DFT results

At the r²SCAN ΔSCF on r²SCAN+rVV10 geometries level, a surface Hf atom (bonded to 5 O, and to O of the adsorbate; 1.7 Å below the adsorbate-free surface's top heavy atom) beside reacted acetic acid (split into C2H3O2 (on Hf) and H (on O)) on bare amorphous HfO2 (coverage 0.84 per nm²) (remark: its lab check passed, but had no case like this; one small patch, and a learned potential made the glass; its calibration, in a metal, may not carry over; other products may be lower; less sure for a transition metal in a compound) shows a Hf 4f7/2 binding energy (referenced to the vacuum level of the adsorbate-free surface, calibrated to one measured line) of 22.02 eV.